First-principles data

| formula | symmetry | case | functional | remark | result |
|---|---|---|---|---|---|
| Tl2PdBr4 | P4/mmm | neutral Br-on-Pd antisite defect (BrPd), 28 atoms per supercell, pure elements as reference | HSE06 | - | defect formation energy 2.91 eV |
| SrCaY4S8 | R3m | neutral missing S atom (VS) (next to 1 Sr and 3 Y), 28-atom supercell | HSE06 | - | avg. 1NN radial relaxation around the defect (+ outward, − inward) -0.069 angstrom; maximum change in position of a host atom 0.171 angstrom |
| MgCd2Zn2Se5 | R3m | (11-20) surface, 8.3 Å film | HSE06 | - | CBM depth below vacuum 3.74 eV |
| Ti4Au4Al3In | Imm2 | - | r2SCAN | - | Debye temperature from elastic constants 316.8 K |
| GeSi5 | P2/c | neutral missing Si atom (VSi) (site 2 of 3), supercell of 48 atoms, under germanium-rich conditions | HSE06 | doubtful: it includes the strain energy of another functional's geometry | defect formation energy 4.07 eV |
| ScSb3Se4Te2 | Pm | - | PET-OMat-S+D3(BJ) (machine-learned potential) | - | Hill-averaged shear modulus G_H 20.03 GPa; VRH Young's modulus 50.19 GPa; VRH Poisson's ratio 0.253 |
| LaInZnTe3 | P21/m | - | HSE06 | - | B_0 18 GPa |
| PtTa2Te6 | C2/m | - | rVV10 | - | ΔH_f -0.25 eV/atom |
| BaSr3Sb4O14 | Amm2 | - | MACE-MPA-0 (machine-learned potential) | - | volume 15.0 Å³ per atom |
| YGa4 | Imma | (100) slab, slab thickness = 8.8 Å | HSE06 | - | calculated E_g 0.00 eV |
| GdCrO4 | - | (110) slab, t ≈ 10 Å, outermost O atoms replaced with S | PBEsol | - | near-Fermi-level density of states (DOS, window half-width ≈ 0.2 eV) 0.572 states/eV per atom; spin polarization near the Fermi level 98.50 %; maximum local spin moment 6.887 Bohr magnetons |
| Y3ScAg2 | P4/mmm | - | PBEsol | - | near-Fermi-level density of states (DOS, window half-width ≈ 0.2 eV) 1.016 states/eV per atom |
| CaMgSb | I4/mmm | (100) slab, slab thickness = 4.4 Å | LDA | - | CBM depth below vacuum 2.86 eV |
| MgCd3Zn2O6 | R3 | substitutional Al impurity at the Mg site (AlMg), sublattice concentration 1/4 | PBEsol | - | ΔE_sub -1.19 eV |
| HfSnS2Se2 | P3m1 | substitutional Cl impurity at the Se site (ClSe) (site 2 of 4), sublattice concentration 1/16 | r2SCAN+D3(BJ)-ATM | - | ΔE_sub -0.63 eV |
| Co4NiSi10 | I4/mmm | substitutional Mn impurity at the Co site (MnCo) (site 1 of 2), 12.5% Mn substitution | v2-sregTM | doubtful | total magnetization of the cell 1.558 Bohr magnetons; maximum local spin moment 1.298 Bohr magnetons |
| Hf4IrPd | P4/mcc | substitutional Au impurity at the Pd site (AuPd), sublattice concentration 1/4 | TM | - | near-Fermi-level density of states (DOS, window half-width ≈ 0.4 eV) 1.111 states/eV per atom |
| SrIrIn4 | Pmma | - | r2SCAN | - | unit cell dimension a 8.708 angstrom; lattice parameter b 4.352 angstrom; cell length c 7.691 angstrom |
| ScCuSnS3 | Cmc21 | (110) slab, slab thickness = 3.6 Å | HSE12 | - | calculated E_g 2.95 eV |
| CoPtNi2Al4 | P4mm | (110) slab, slab thickness = 4.1 Å | r2SCAN | - | calculated E_g 0.00 eV |
| Pt2Pd8Bi | C2/m | (100) slab, slab thickness = 20.7 Å | r2SCAN | - | calculated E_g 0.00 eV |
| Sr2Cu3O5 | Cmmm | substitutional Br impurity at the O site (BrO) (site 1 of 3), 10% Br substitution | LDA | - | near-Fermi-level density of states (DOS, window half-width ≈ 0.4 eV) 0.238 states/eV per atom |
| LaFeSi2 | Cmcm | (100) slab, slab thickness = 4.1 Å | BEEF-vdW | doubtful: it includes the strain energy of another functional's geometry | E_surf 1.64 J/m2 |
| Pt8LiCu23 | P4/mmm | - | HSE06 | - | near-Fermi-level density of states (DOS, window half-width ≈ 0.4 eV) 0.264 states/eV per atom |